Zr3SiO8 [P-43m] by DFT (PBEsol) (remark: without LO-TO splitting) -> highest zone-center phonon frequency 805 cm-1
gallium(II) selenide (GaSe), isolated sheet, isotropic in-plane strain of -2% by DFT (PBEsol) -> computed smallest direct gap 2.622 eV